Calculated properties

A C atom (in C8H24N4O3Ta; bonded to 3 H and N; one of 7 alike) of the adsorbed product of the step O-Ta(NMe2)4* + O3 → O-Ta(NMe2)3(NMeCH2-OOOH)* (earlier: Ta(NMe2)5 binds at O-H and loses NMe2 as HNMe2) on α-cristobalite SiO2(101) with 4.9 single silanols per nm² (coverage 0.61 per nm²) was studied in PBEsol ΔSCF on r2SCAN+rVV10 geometries (remark: its lab check passed, but had no case like this; the product may have lower forms), where its core-level C 1s binding energy (from the vacuum level of the adsorbate-free surface, calibrated to one measured line) equals 291.02 eV.
A C atom (bonded to 3 H and C; one of 2 alike) of intact adsorbed iPrOH on clean GaAs(110) surface (θ = 0.74 nm⁻²) was studied in PBEsol ΔSCF on r2SCAN+rVV10 geometries (remark: its lab check passed, but had no case like this), where its core-level C 1s binding energy (from the vacuum level of the adsorbate-free surface, calibrated to one measured line) equals 290.18 eV.
A C atom (in CH3; bonded to 3 H, and to 3 Rh of the surface) of the adsorbed product of the step Pt(MeCp)Me3 → Pt(MeCp)Me2* + Me* on bare Rh(111) (coverage 1.01 per nm²) was studied in PBEsol ΔSCF on r2SCAN+rVV10 geometries (remark: its lab check passed, but had no case like this; the product may have lower forms), where its core-level C 1s binding energy (from the Fermi level, calibrated to one measured line) equals 284.05 eV.
Within PBEsol ΔSCF on r2SCAN+rVV10 geometries, a C atom (bonded to 3 H and Al) of intact adsorbed AlMeCl2 on a-HfO2 (6.7 OH/nm²) (θ = 0.84 nm⁻²) (remark: its lab check passed, but had no case like this; one small patch, and a learned potential made the glass; partly dissociated, with a bond stretched by over 18%) is found to have a core-level C 1s binding energy (from the vacuum level of the adsorbate-free surface, calibrated to one measured line) of 287.62 eV.
Within HSE06 ΔSCF on r2SCAN+rVV10 geometries, a C atom (in a molecule with no bond to the surface; bonded to 2 H and 2 C) of intact adsorbed (3-aminopropyl)triethoxysilane on hydroxylated α-Al2O3(0001), with 15.3 bridging OH per nm² (coverage 0.73 per nm²) (remark: its lab check passed, but had no case like this) is found to have a core-level C 1s binding energy (from the vacuum level of the adsorbate-free surface, calibrated to one measured line) of 290.05 eV.
Within PBEsol ΔSCF on r2SCAN+rVV10 geometries, a C atom (bonded to 3 H and N; one of 4 alike) of intact adsorbed Zr(NEtMe)4 on pristine NiSi(010) in the Pnma setting with b as the smallest lattice parameter (θ = 0.44 nm⁻²) (remark: its lab check passed, but had no case like this; the thin slab distorts; the surface is metastable, as it has a lower form; partly dissociated, with a bond stretched by over 18%) is found to have a core-level C 1s binding energy (from the Fermi level, calibrated to one measured line) of 285.26 eV.
Within PBEsol ΔSCF on r2SCAN+rVV10 geometries, a C atom (bonded to 2 H, N and C; one of 4 alike) of intact adsorbed SiH2(NEt2)2 on clean monoclinic ZrO2(-111) slab (θ = 0.75 nm⁻²) (remark: its lab check passed, but had no case like this) is found to have a core-level C 1s binding energy (from the vacuum level of the adsorbate-free surface, calibrated to one measured line) of 290.55 eV.
A C atom (in C9H17N2Zr; bonded to H, 2 C and Zr; one of 5 alike) of the adsorbed product of the step O-H* + ZrCp(NMe2)3 → O-Zr(C5H5)(NMe2)2* + HNMe2 on amorphous Ta2O5 with 4.7 OH per nm² (coverage 0.79 per nm²) was studied in HSE06 ΔSCF on r2SCAN+rVV10 geometries (remark: its lab check passed, but had no case like this; one small patch, and a learned potential made the glass; the surface is metastable, as it has a lower form; the product may have lower forms), where its core-level C 1s binding energy (from the vacuum level of the adsorbate-free surface, calibrated to one measured line) equals 289.71 eV.
Within PBEsol ΔSCF on r2SCAN+rVV10 geometries, a C atom (in C4H10O2P; bonded to 2 H, C and P) of reacted BuPO3H2 (split into C4H10O2P (on W) and OH (on W)) on adsorbate-free W(110) (θ = 0.67 nm⁻²) (remark: its lab check passed, but had no case like this; other products may be lower) is found to have a core-level C 1s binding energy (from the Fermi level, calibrated to one measured line) of 284.87 eV.
Within PBEsol ΔSCF on r2SCAN+rVV10 geometries, a C atom (bonded to 2 H, C and Zn, and to Al of the surface; C-C 1.55 Å, C-Zn 1.98 Å, C-surface Al 2.27 Å) of intact adsorbed ZnEt2 on AlN(0001) with 3/4 ML of F (1 ML = one per top-layer Al atom) (θ = 1.00 nm⁻²) (remark: its lab check passed, but had no case like this; the slab has an unscreened polarization field; the slab's own field lowers the top's lines by roughly 0.55 eV against the substrate's; at best metastable, as a reacted form is lower; a bond of the surface opens) is found to have a core-level C 1s binding energy (from the vacuum level of the adsorbate-free surface, calibrated to one measured line) of 291.06 eV.
Within HSE06 ΔSCF on r2SCAN+rVV10 geometries, a C atom (in C2H5; bonded to 2 H and C, and to In of the surface) of the adsorbed product of the step ZnEt2 → ZnEt* + Et* on clean InP(110) surface (θ = 0.68 nm⁻²) (remark: its lab check passed, but had no case like this; the product may have lower forms) is found to have a core-level C 1s binding energy (from the vacuum level of the adsorbate-free surface, calibrated to one measured line) of 288.09 eV.
A C atom (in a molecule with no bond to the surface; bonded to 2 H and 2 C) of intact adsorbed (2,4-dimethylpentadienyl)(ethylcyclopentadienyl)ruthenium on NH2/NH-terminated β-Si3N4(0001) with 6.0 NH2 nm⁻² and 6.0 NH nm⁻² (θ = 0.67 nm⁻²) was studied in HSE06 ΔSCF on r2SCAN+rVV10 geometries (remark: its lab check passed, but had no case like this), where its core-level C 1s binding energy (from the vacuum level of the adsorbate-free surface, calibrated to one measured line) equals 289.84 eV.